Task: estimate the DFT-PBEsol result for SrRh2P2 [I4/mmm].
Answer: computed band gap 0.00 eV

Q: What does rSCAN give for ZrNb3O8 [Pmm2] (remark: doubtful: it includes the strain energy of another functional's geometry)?
A: The formation energy is -2.74 eV per atom.

Task: estimate the DFT (r2SCAN) result for RbTlV2O6 [Pm].
Answer: magnetic moment 0.00 μB per atom

Q: What does CHGNet 0.3.0+D3(BJ) (machine-learned potential) give for zirconium(IV) iodide [P-43m]?
A: The volume is 45.0 Å³ per atom.

Task: estimate the DFT-PBEsol result for GaIn2As3 [Cmcm] (at 1 GPa).
Answer: longest distance from In to its first shell of neighbours 2.830 Å and change in volume -1.757 %

Task: estimate the DFT (LDA) result for Pb4SnSe5 [R-3m] (biaxial ε∥ = -1%, (0001) plane).
Answer: computed band gap 0.00 eV

Q: What does SevenNet-0 (machine-learned potential) give for RuPdAl2 [P4/mmm]?
A: The lowest optical phonon at the zone centre (negative if imaginary) is 94.37 cm⁻¹.

Task: estimate the DFT-PBE result for Ni3Sn4 [C2/m] (+1.5% biaxial strain in the (001) plane).
Answer: density of states within about 0.2 eV of the Fermi level 0.459 states/eV per atom, energy relative to the unstrained cell 3.769 meV/atom and mean in-plane stress, positive in tension 2.242 GPa

Task: estimate the PET-OMAD-S (machine-learned potential) result for NaSnP [P63mc].
Answer: volume 25.0 Å³ per atom

Q: What does MACE-MPA-0 (machine-learned potential) give for SrCu2O2 [I41/amd] (+1.6% biaxial strain in the (001) plane)?
A: The energy relative to the unstrained cell is 1.995 meV/atom and the mean in-plane stress, positive in tension is 1.302 GPa.

Task: estimate the WC result for α-cobalt metal [P63/mmc] (biaxial ε∥ = +0.8%, (0001) plane).
Answer: magnetic moment 1.60 μB per atom
In the lab, unstrained Co (hcp, P63/mmc) shows a saturation moment per atom of 1.71 μB.

Task: estimate the DFT-PBEsol result for MgPdF4 [Cmmm].
Answer: computed band gap 0.00 eV

Task: estimate the DFT (r2SCAN) result for TeGeO4 [Cmmm] (remark: doubtful: it includes the strain energy of another functional's geometry).
Answer: formation energy -1.20 eV per atom

Task: estimate the GFN1-xTB (tight binding) result for InGa2N3 [I-4m2].
Answer: volume 14.2 Å³ per atom

Task: estimate the DFT-PBEsol result for Ti2Si3C5 [P3m1].
Answer: electron effective mass 0.80 electron masses

Task: estimate the SevenNet-0 (machine-learned potential) result for BaCaBi [I4/mmm] (remark: without LO-TO splitting).
Answer: highest zone-center phonon 157 cm⁻¹

Q: What does DFT-PBEsol give for Cu3Au-type MnPt3?
A: The computed band gap is 0.00 eV.

Q: What does SevenNet-l3i5 (machine-learned potential) give for Mg2TiSiO6 [Cm]?
A: The formation energy is -2.80 eV per atom.

Q: What does HSE06@PBE give for a sheet of HfS2 (-1.5% biaxial strain in its plane)?
A: The ionization energy is 6.84 eV.

Task: estimate the DFT-PBEsol result for ordered Si0.25Ge0.75 [P-4m2].
Answer: formation energy 0.01 eV per atom

Task: estimate the HSE06@PBE result for Si2N2O [Cmc21] (+2% uniaxial strain along [100]).
Answer: computed band gap 6.20 eV

Task: estimate the DFT-PBEsol result for Sn3SiSe8 [C2/m].
Answer: formation energy -0.17 eV per atom

Task: estimate the DFT (r2SCAN) result for ordered In0.75Ga0.25Se [Cmmm] (-1.5% axial strain in the [001] direction).
Answer: density of states within about 0.2 eV of the Fermi level 0.352 states/eV per atom, energy relative to the unstrained cell 0.872 meV/atom and uniaxial stress, positive in tension -0.858 GPa

Task: estimate the PBE+D3(BJ) result for VPtTe4 [P2/m] (-2.4% uniaxial strain along [100]).
Answer: volume 24.3 Å³ per atom

Q: What does DFT-PBE give for Fe2Co4InPb [R-3m]?
A: The magnetic moment is 1.38 μB per atom.

Q: What does SevenNet-l3i5 (machine-learned potential) give for Pb2SnTiO6 [P4mm]?
A: The lowest optical phonon at the zone centre (negative if imaginary) is 41.41 cm⁻¹.

Task: estimate the PET-MAD-S 1.6 (machine-learned potential) result for calcium acetylide-III [C2/m].
Answer: formation energy -0.21 eV per atom
In the lab, CaC2 (I4/mmm) shows a formation enthalpy of -59.1 kJ/mol (298 K).

Q: What does DFT-PBEsol give for ordered ZnS0.5Se0.5 [R3m] (remark: without LO-TO splitting)?
A: The highest zone-center phonon is 301 cm⁻¹.

Q: What does B3LYP give for indium(III) nitride?
A: The computed band gap is 1.14 eV.
Experiment gives it a band gap of 0.7 eV (approximate).

Q: What does DFT-PBE give for an atomically thin sheet of vanadium(IV) sulfide (at the lattice parameters of MoS2)?
A: The mean distance to the nearest neighbour is 2.369 Å, the height between the outermost atoms is 2.991 Å and the mean distance from the V site to its 6 nearest neighbours is 2.369 Å.

Q: What does HSEsol give for cubic barium titanium oxide [Pm-3m]?
A: The computed band gap is 3.04 eV.
Measurements on it find a band gap of 3.41 eV (thermal gap from high-temperature equilibrium conductivity (above 600 C), conductivity minimum vs PO2).

Task: estimate the DFT-PBE result for an atomically thin sheet of indium(II) sulfide.
Answer: electron affinity 3.67 eV